Computed values

At the r²SCAN+rVV10 level, ZnCdTe₂ in I-42d (remark: without LO-TO splitting) shows a highest zone-center phonon frequency of 182 cm⁻¹.
At the r²SCANh level, GaInAg₂O₄ in P-3m1 (remark: without LO-TO splitting) shows a highest zone-center phonon frequency of 684 cm⁻¹.
At the r²SCANh level, GeTe₂O₆ in P2₁/c (remark: without LO-TO splitting) shows a highest zone-center phonon frequency of 820 cm⁻¹.
At the r²SCANh level, Be₂MgAs₂ in P-3m1 (remark: without LO-TO splitting) shows a highest zone-center phonon frequency of 488 cm⁻¹.